Calculations on a Zn atom (neighbours O at 1.94, 1.97, 2.04, 2.18 and 2.26 Å; nearest metal Zn at 2.81 Å; 4.53 Å from the defect) at an O vacancy (charge +1; the missing O was bonded to 1 In, 1 Ga and 1 Zn; nearest metals Ga at 1.9 Å, In at 2.1 Å, Zn at 2.7 Å, Zn at 2.8 Å and Zn at 3.4 Å) in low-density a-InGaZnO4 model with ρ = 5.53 g·cm⁻³ with HSE06 on r2SCAN geometries (remark: a learned potential made the glass; it may ionize in a larger cell; this form is never the stable one in HSE06) yield a net s spin on the atom (in its PAW sphere) of 0.006 electrons, a net p spin on the atom (in its PAW sphere) of 0.004 electrons and a net d spin on the atom (in its PAW sphere) of 0.001 electrons.